First-principles data

At the r2SCAN with semicore states level, an O atom (bonded to 1 In and 2 Ga at 1.93 to 2.08 Å) in amorphous InGaZnO4 quenched at 270 K/ps (pristine, quenched model 3) (remark: such values missed their lab check; a learned potential made the glass; the sign means little, as η is near 1) shows a quadrupole coupling C_Q of ¹⁷O of -4.10 MHz.

According to HSE06 on r2SCAN geometries, an O atom (bonded to 2 In and 1 Ga; 3.01 Å from the defect) at an O vacancy holding one H (charge +1; as H on metal; the missing O was bonded to 1 In and 2 Ga; nearest metals Zn at 2.0 Å, In at 2.3 Å, Ga at 2.7 Å, Ga at 3.1 Å and Ga at 3.4 Å) in amorphous oxide with a metal composition of In:Ga:Zn = 1:4:1 (remark: such values missed their lab check; a learned potential made the glass; includes a lasting rearrangement of the glass) has a quadrupole coupling C_Q of ¹⁷O of 5.58 MHz.

According to r2SCAN, an O atom (of a hydroxyl; neighbours In at 2.09 Å (which has 6 O), In at 2.15 Å (6 O); H at 1.002 Å; 1.0 Å from the defect) at interstitial H (charge +1; as a hydroxyl; nearest metals In at 2.5 Å, In at 2.5 Å, In at 3.0 Å, In at 3.0 Å and In at 3.0 Å) in amorphous In-Ga-Zn oxide (In:Ga:Zn = 5:1:3) (remark: such values missed their lab check; a learned potential made the glass) has a quadrupole coupling C_Q of ¹⁷O of 5.32 MHz and a field-gradient asymmetry η of 0.60.

According to HSE06 on r2SCAN geometries, an O atom (bonded to 2 In and 2 Zn; 2.90 Å from the defect) at an O vacancy holding two H (charge +2; as one H on metal and a hydroxyl; the missing O was bonded to 3 In and 1 Zn; nearest metals Zn at 1.9 Å, In at 2.2 Å, In at 2.2 Å, In at 2.7 Å and Zn at 3.3 Å) in amorphous In-Zn-O with In:Zn = 1:1 (remark: such values missed their lab check; a learned potential made the glass; the structure isn't a minimum in HSE06; the sign means little, as η is near 1) has a quadrupole coupling C_Q of ¹⁷O of 1.22 MHz.